[r²SCAN+U] monoclinic BaMn2O7Tb2 (space group C2/m, no. 12): closest Mn–O contact distance = 1.96 Å, closest Tb–O contact distance = 2.19 Å, closest Ba–O contact distance = 2.68 Å
[r2SCAN meta-GGA] NiPt4Cu4 (space group I4/mmm): dNN(Cu–Cu) = 2.59 Å, closest Ni–Pt contact distance = 2.63 Å